According to transition-state theory on ωB97M-V//r2SCAN+rVV10, the reaction O-H* + Ru(C6H6)(chd) → O-Ru(C6H6)(chd·H)* (Ru(C6H6)(chd) = (benzene)(1,3-cyclohexadiene)ruthenium) at a full inhibitor layer of bis(dimethylamino)dimethylsilane (bound by SiMe2(NMe2)2 + H* → SiC4H12N* + C2H7N; 2.1 per nm²) on OH-terminated amorphous SiO2 (4.1 OH nm⁻²) (A = 1.45 nm², P = 10 Pa) (remark: not checked against measurements; one patch of a glass that a learned potential made; the product can fall back, so it assumes a further step that takes 1 s; the slab has a lower form; with estimated vibrations) has a log10 of the net rate per site in s⁻¹, ignoring competing reactions (150 °C) of -21.1, a log10 of the net rate per site in s⁻¹, ignoring competing reactions (250 °C) of -20.0 and a log10 of the net rate per site in s⁻¹, ignoring competing reactions (350 °C) of -19.2. At the transition-state theory on optB88-vdW//r2SCAN+rVV10 level, the reaction [C6H5N]H* + Ru(EtCp)(dmpd) → [C6H5N]Ru(EtCp)* + Hdmpd (Ru(EtCp)(dmpd) = (2,4-dimethylpentadienyl)(ethylcyclopentadienyl)ruthenium) at a full inhibitor layer of aniline (bound by aniline → C6H6N* + ½ H2; 4.5 per nm²), less one molecule per cell, on TiN (100), bare (A = 1.78 nm², P = 10 Pa) (remark: not checked against measurements; from a constrained structure, not a true saddle; its electronic state is in doubt; the final products' energy is unknown; with estimated vibrations) shows a log10 of the net rate per site in s⁻¹, ignoring competing reactions (150 °C) of -47.1, a log10 of the net rate per site in s⁻¹, ignoring competing reactions (250 °C) of -38.4 and a log10 of the net rate per site in s⁻¹, ignoring competing reactions (350 °C) of -32.5. According to transition-state theory on rev-vdW-DF2//r2SCAN+rVV10, the reaction HfCpCl3 → C5H4Cl3Hf* + H* (by C-H scission; HfCpCl3 = trichloro(cyclopentadienyl)hafnium) at a full inhibitor layer of (dimethylamino)trimethylsilane (bound by SiMe3(NMe2) → SiC5H14N* + ½ H2; 1.9 per nm²) on clean Ru(0001) (A = 1.57 nm², P = 10 Pa) (remark: not checked against measurements; from a constrained structure, not a true saddle; the inhibitors move aside, over an unknown barrier; the top may be a constrained point on the way into the layer; with estimated vibrations) has a log10 of the net rate per site in s⁻¹, ignoring competing reactions (150 °C) of -8.2, a log10 of the net rate per site in s⁻¹, ignoring competing reactions (250 °C) of -7.0 and a log10 of the net rate per site in s⁻¹, ignoring competing reactions (350 °C) of -6.2. At the transition-state theory on r2SCAN+rVV10 level, the reaction [C2H3O2]* + AlMe3 → Me* + [C2H3O2]AlMe2* (AlMe3 = trimethylaluminium) at a full inhibitor layer of acetic acid (bound by AcOH + OH* → C2H3O2* + H2O; 5.4 per nm²), less one molecule per cell, on OH-terminated amorphous Al2O3 (7.2 OH nm⁻²) (A = 1.11 nm², P = 10 Pa) (remark: not checked against measurements; a chelated product may be lower; one patch of a glass that a learned potential made; other bonds change too; the product can fall back, so it assumes a further step that takes 1 s; the reference layer relaxed to a lower form; the slab has a lower form; with estimated vibrations) shows a log10 of the net rate per site in s⁻¹, ignoring competing reactions (150 °C) of -14.2, a log10 of the net rate per site in s⁻¹, ignoring competing reactions (250 °C) of -12.4 and a log10 of the net rate per site in s⁻¹, ignoring competing reactions (350 °C) of -12.8. At the transition-state theory on rev-vdW-DF2//r2SCAN+rVV10 level, the reaction O-H* + HfCl4 → O-HfCl3* + HCl on Cu2O(100) with 5.6 bridging OH/nm² (model of native copper oxide) (A = 1.43 nm², P = 10 Pa) (remark: this method missed its lab check on sticking probabilities; with estimated vibrations) shows a log10 of the net rate per site in s⁻¹, ignoring competing reactions (150 °C) of 3.8, a log10 of the net rate per site in s⁻¹, ignoring competing reactions (250 °C) of 4.0, a log10 of the net rate per site in s⁻¹, ignoring competing reactions (350 °C) of 3.7 and a log10 of the net rate per site in s⁻¹, ignoring competing reactions (450 °C) of 3.4. According to transition-state theory on rev-vdW-DF2//r2SCAN+rVV10, the reaction Hf(NMe2)4 → C8H23HfN4* + H* (by C-H scission; Hf(NMe2)4 = tetrakis(dimethylamido)hafnium) at a full inhibitor layer of 1,3-dimethylimidazol-2-ylidene (bound by IMe → C5H7N2* + ½ H2; 3.4 per nm²), less one molecule per cell, on clean Cu(111) (A = 1.48 nm², P = 10 Pa) (remark: not checked against measurements; a product has no bond to the surface, and might desorb; assumes that the H is carried off; from a constrained structure, not a true saddle; its electronic state is in doubt; the inhibitors move aside, over an unknown barrier; with estimated vibrations) has a log10 of the net rate per site in s⁻¹, ignoring competing reactions (150 °C) of -15.9, a log10 of the net rate per site in s⁻¹, ignoring competing reactions (250 °C) of -13.9 and a log10 of the net rate per site in s⁻¹, ignoring competing reactions (350 °C) of -12.5. At the transition-state theory on r2SCAN+rVV10 level, the reaction Mo(CO)6 → Mo(CO)5* + CO* at a full inhibitor layer of benzaldehyde (bound by benzaldehyde → C7H5O* + ½ H2; 2.0 per nm²) on clean W(110) (A = 1.48 nm², P = 10 Pa) (remark: not checked against measurements; from a constrained structure, not a true saddle; with estimated vibrations) shows a log10 of the net rate per site in s⁻¹, ignoring competing reactions (150 °C) of -3.8, a log10 of the net rate per site in s⁻¹, ignoring competing reactions (250 °C) of -3.6 and a log10 of the net rate per site in s⁻¹, ignoring competing reactions (350 °C) of -3.4. According to transition-state theory on r2SCAN+rVV10, the reaction O-H* + HfCp2Cl2 → O-Hf(C5H5)Cl2* + CpH (HfCp2Cl2 = dichlorobis(cyclopentadienyl)hafnium) at a full inhibitor layer of (dimethylamino)trimethylsilane (bound by SiMe3(NMe2) + H* → SiC3H9* + C2H7N; 2.5 per nm²) on OH-terminated amorphous HfO2 (6.7 OH nm⁻²) (A = 1.19 nm², P = 10 Pa) (remark: not checked against measurements; from a constrained structure, not a true saddle; one patch of a glass that a learned potential made; other bonds change too; with estimated vibrations) has a log10 of the net rate per site in s⁻¹, ignoring competing reactions (150 °C) of -27.4, a log10 of the net rate per site in s⁻¹, ignoring competing reactions (250 °C) of -22.6 and a log10 of the net rate per site in s⁻¹, ignoring competing reactions (350 °C) of -19.3. According to transition-state theory on rev-vdW-DF2//r2SCAN+rVV10, the reaction MoCp2H2 → MoH(C5H5)2* + H* (MoCp2H2 = bis(cyclopentadienyl)dihydridomolybdenum) at a full inhibitor layer of (dimethylamino)trimethylsilane (bound by SiMe3(NMe2) → SiC5H14N* + ½ H2; 2.0 per nm²), less one molecule per cell, on clean Mo(110) (A = 1.54 nm², P = 10 Pa) (remark: not checked against measurements; from a constrained structure, not a true saddle; the true top may be higher; with estimated vibrations) has a log10 of the net rate per site in s⁻¹, ignoring competing reactions (150 °C) of 4.2, a log10 of the net rate per site in s⁻¹, ignoring competing reactions (250 °C) of 4.2 and a log10 of the net rate per site in s⁻¹, ignoring competing reactions (350 °C) of 4.1. According to transition-state theory on ωB97M-V//r2SCAN+rVV10, the reaction Ru(tmm)(CO)3 → Ru(tmm)(CO)2* + CO (Ru(tmm)(CO)3 = tricarbonyl(trimethylenemethane)ruthenium) at a full inhibitor layer of hexafluoroacetylacetone (enol) (bound by Hhfac + NH2* → C5HO2F6* + NH3; 1.7 per nm²), less one molecule per cell, on a-Si3N4 surface bearing 4.3 NH2 groups and 4.3 NH groups per nm² (A = 1.16 nm², P = 10 Pa) (remark: not checked against measurements; an unconfirmed saddle; its edge-sharing tetrahedra may be unusually reactive; one patch of a glass that a learned potential made; the slab has a lower form; with estimated vibrations) has a log10 of the net rate per site in s⁻¹, ignoring competing reactions (150 °C) of -12.7, a log10 of the net rate per site in s⁻¹, ignoring competing reactions (250 °C) of -10.3 and a log10 of the net rate per site in s⁻¹, ignoring competing reactions (350 °C) of -8.7. According to transition-state theory on r2SCAN+rVV10, the reaction C2H3O2* + H2O → AcOH + OH* at a full inhibitor layer of acetic acid (bound by AcOH + OH* → C2H3O2* + H2O; 3.9 per nm²) on OH-terminated amorphous Ta2O5 (4.7 OH nm⁻²) (A = 1.27 nm², P = 10 Pa) (remark: this method missed its lab check on layers' densities and losses; includes a rearrangement of the surface; one patch of a glass that a learned potential made; the loss may only thin the layer; the reference surface relaxed to a lower form; the slab has a lower form) has a log10 of the net rate per site in s⁻¹, ignoring competing reactions (150 °C) of -2.3, a log10 of the net rate per site in s⁻¹, ignoring competing reactions (250 °C) of -0.8, a log10 of the net rate per site in s⁻¹, ignoring competing reactions (350 °C) of 0.1 and a log10 of the net rate per site in s⁻¹, ignoring competing reactions (450 °C) of 0.8. According to transition-state theory on ωB97M-V//r2SCAN+rVV10, the reaction Si-H* + RuCpEt(CO)2 → Si-RuEt(CO)2* + CpH (RuCpEt(CO)2 = dicarbonyl(cyclopentadienyl)(ethyl)ruthenium) on 2×1-reconstructed Si(100) with both atoms of each dimer terminated by one H apiece (A = 1.18 nm², P = 10 Pa) (remark: r2SCAN+rVV10 missed its lab check on sticking probabilities) has a log10 of the net rate per site in s⁻¹, ignoring competing reactions (150 °C) of -19.3, a log10 of the net rate per site in s⁻¹, ignoring competing reactions (250 °C) of -15.6, a log10 of the net rate per site in s⁻¹, ignoring competing reactions (350 °C) of -13.2 and a log10 of the net rate per site in s⁻¹, ignoring competing reactions (450 °C) of -11.4. At the transition-state theory on r2SCAN+rVV10 level, the reaction Hf(NMe2)4 → Hf(NMe2)3* + NMe2* (Hf(NMe2)4 = tetrakis(dimethylamido)hafnium) at a full inhibitor layer of acetylacetone (enol) (bound by Hacac → C5H7O2* + ½ H2; 2.7 per nm²), less one molecule per cell, on clean Co(0001) (A = 1.47 nm², P = 10 Pa) (remark: not checked against measurements; an unconfirmed saddle; the inhibitors move aside, over an unknown barrier; the product can fall back, so it assumes a further step that takes 1 s; with estimated vibrations) shows a log10 of the net rate per site in s⁻¹, ignoring competing reactions (150 °C) of -9.8, a log10 of the net rate per site in s⁻¹, ignoring competing reactions (250 °C) of -11.5 and a log10 of the net rate per site in s⁻¹, ignoring competing reactions (350 °C) of -12.6. According to transition-state theory on r2SCAN+rVV10, the reaction O-H* + Hf(NMe2)4 → O-Hf(NMe2)3* + HNMe2 (Hf(NMe2)4 = tetrakis(dimethylamido)hafnium) at a full inhibitor layer of (dimethylamino)trimethylsilane (bound by SiMe3(NMe2) + H* → SiC3H9* + C2H7N; 3.0 per nm²) on hydroxylated m-ZrO2(-111) with 4.5 × 10¹⁴ bridging OH/cm² (A = 1.33 nm², P = 10 Pa) (remark: not checked against measurements; from a constrained structure, not a true saddle; the final products' energy is unknown; with estimated vibrations) has a log10 of the net rate per site in s⁻¹, ignoring competing reactions (150 °C) of -46.1, a log10 of the net rate per site in s⁻¹, ignoring competing reactions (250 °C) of -38.8 and a log10 of the net rate per site in s⁻¹, ignoring competing reactions (350 °C) of -33.9. At the transition-state theory on optB88-vdW//r2SCAN+rVV10 level, the reaction Hf(NMe2)4 → C8H23HfN4* + H* (by C-H scission; Hf(NMe2)4 = tetrakis(dimethylamido)hafnium) on NiAl (110), bare (A = 0.92 nm², P = 10 Pa) (remark: r2SCAN+rVV10 missed its lab check on sticking probabilities; assumes that the H is carried off; crowded by its periodic images; with estimated vibrations) shows a log10 of the net rate per site in s⁻¹, ignoring competing reactions (150 °C) of 1.3, a log10 of the net rate per site in s⁻¹, ignoring competing reactions (250 °C) of 3.4, a log10 of the net rate per site in s⁻¹, ignoring competing reactions (350 °C) of 3.5 and a log10 of the net rate per site in s⁻¹, ignoring competing reactions (450 °C) of 2.3. At the transition-state theory on r2SCAN+rVV10 level, the reaction O-H* + Ru(cymene)(chd) → O-Ru(chd)(cymene·H)* (Ru(cymene)(chd) = (1,3-cyclohexadiene)(p-cymene)ruthenium) on amorphous WO3, OH coverage 4.1 nm⁻² (native WOx model) (A = 1.46 nm², P = 10 Pa) (remark: this method missed its lab check on sticking probabilities; a lower path may exist; an electron probably moves on adsorption; one patch of a glass that a learned potential made; the adsorbed molecule is an ion; the product can fall back, so it assumes a further step that takes 1 s) shows a log10 of the net rate per site in s⁻¹, ignoring competing reactions (150 °C) of -9.6, a log10 of the net rate per site in s⁻¹, ignoring competing reactions (250 °C) of -8.0, a log10 of the net rate per site in s⁻¹, ignoring competing reactions (350 °C) of -7.0 and a log10 of the net rate per site in s⁻¹, ignoring competing reactions (450 °C) of -7.6.